First-principles data

Within r²SCAN+D3(BJ), AlGa3SeTe3 (Cm, monoclinic) is found to have a calculated lowest direct band-gap energy E_dir of 1.175 eV.

Within MGGAC, Al2S2Se3 (Cm, monoclinic) (uniaxially strained by -1% along [010]) is found to have an electron effective mass of 0.72 m₀.